First-principles data

crystal; space group; system; functional; remark; result
cubic LuH₂; -; +1.5% (110) biaxial strain; PET-OMAD-S (machine-learned potential); -; "E_strained − E_unstrained 4.703 meV/atom; average in-plane normal stress (+ tensile, − compressive) 5.256 GPa"
NbW₃Se₈ (niobium tungsten selenide); Imm2, #44; +1% (010) biaxial strain; PBE+D3(BJ); -; "a 3.351 angstrom; length of lattice vector b 25.23 angstrom; lattice parameter c 5.803 angstrom; calculated density 8.639 g/cm3; average nearest-neighbor distance 2.548 angstrom; shortest Se–neighbor distance in the first coordination shell 2.536 angstrom"
MnPtNi6; Pmm2; -; DFT (r2SCAN); doubtful: it includes the strain energy of another functional's geometry; formation energy -0.10 eV per atom
B6N5P; Cm; +1.6% biaxial strain in the (001) plane, other dimensions held; r2SCAN+rVV10; doubtful: so small a gap may close between the k-points; calculated band gap Eg 0.07 eV